| Compound | Symmetry | Case | Theory | Surface energy [J/m2] |
|---|---|---|---|---|
| Hf5TaC4 | No. 12 | (11-2) facet | r2SCAN meta-GGA | 1.9 |